First-principles data

Task: estimate the r2SCAN + harmonic transition-state theory result for oxygen vacancy near the a-HfO2/a-SiO2 interface (1.4 Å into the amorphous SiO2 from interface 2, total charge +1, reaction: H in the O vacancy → the vacancy + H on a nearby anion) (remark: one path at one site in one model; an end point may not be fully relaxed; may include a change elsewhere in the stack; more than one step, with one saddle converged; only H's modes are counted; no tunnelling; not checked against measurements).
Answer: H/D KIE for the reverse step at 125 °C 3.8 and H/D KIE for the reverse step at 400 °C 2.3

Q: What does r2SCAN + harmonic transition-state theory give for a Si dangling bond (backed by two Si and one Ge, a centre of the Pb family) near the interface of SiO2/Si0.5Ge0.5(001) interface with the Si0.5Ge0.5 strained to Si (0.9 Å into the Si0.5Ge0.5 from interface 1, total charge -1, reaction: Si-H + H in a bond of the channel → bare Si + H2) (remark: one path at one site in one model; the bonds that change differ from those named; the products have a lower arrangement; only H's modes are counted; no tunnelling; the same calculation in HSE06 missed its lab check)?
A: The H/D KIE for the reverse step at 125 °C is 3.2 and the H/D KIE for the reverse step at 400 °C is 2.5.